First-principles data

Formula & Symmetry & Case & Functional & Remark & Result \\
\hline
Li$_9$Sb$_2$As & #71 & - & r²SCAN & doubtful & average ε$_∞$ 8.320; static refractive index n(0) averaged over directions 2.884 \\
nickel disulphide (NiS$_2$) & #14 & two-dimensional structure, 4 layers & vdW-DF3-opt2 & - & CBM depth below vacuum 4.9 eV \\
Rh$_6$SrGeAs$_3$ & #187 & neutral As vacancy defect (VAs), 33-atom cell & r²SCAN & - & density of states N(E) averaged over approximately E$_F$ ± 0.4 eV 0.463 states/eV per atom \\
La$_3$TiAlS$_7$ (lanthanum titanium aluminum sulfide) & #173 & Se-for-S substitution (SeS) (site 3 of 3), 1 in 14 & r2SCAN+rVV10 & - & density of states N(E) averaged over approximately E$_F$ ± 0.4 eV 0.163 states/eV per atom; spin polarisation in the vicinity of the Fermi level 88.35 %; net μ$_{spin}$ per cell 4 μB; highest spin moment of any atom 1.309 μB \\